DFT results

Rh5Al3 (Cmmm), +2% equibiaxial strain in (010) | r2SCAN meta-GGA | computed band gap E_g 0.00 eV
Zr2FeNi9 (P4/mmm) | HSE06 hybrid DFT | computed band gap E_g 0.00 eV
SnAu2InBi (P3m1) | HISS | computed band gap E_g 0.00 eV
Cd4AsSe2I (Fmm2) | B1WC | computed band gap E_g 1.18 eV
C16H24B2P2 (P-1), under 1 GPa | HSE06+D3(BJ) | computed band gap E_g 4.88 eV
delafossite InAgO2 | HSE06 hybrid DFT | computed band gap E_g 1.64 eV; vs measured: band gap = 2.0 eV
Y2Pt4CdGa (P-3m1) | r2SCAN meta-GGA | computed band gap E_g 0.00 eV
Nb4B2PtSe (P-6m2) | r2SCAN meta-GGA | computed band gap E_g 0.00 eV
Fe3PdPtNi7 (Pmmm) | BLYP | computed band gap E_g 0.00 eV
Pt2Cu3Au3 (Pm), Pm order with 43% unlike pairs | r2SCAN meta-GGA | computed band gap E_g 0.00 eV
RuCuPtAl (F-43m) | r²SCAN+SOC | computed band gap E_g 0.00 eV
AgAlGeS4 (I-4) | SCAN0 | computed band gap E_g 4.13 eV
Mo5Cr (C2/m) | MS0 | computed band gap E_g 0.00 eV
C14H12N2O4 (P-1), under 3 GPa | DFT-LDA | computed band gap E_g 2.21 eV
CdO (Fm-3m) | HSE06 hybrid DFT | computed band gap E_g 0.87 eV; vs measured: band gap = 0.8 eV (rock-salt, 298 K, indirect)
ScNaSnS4 (Imma), fixed ScAgSnS4 cell | TM | computed band gap E_g 0.80 eV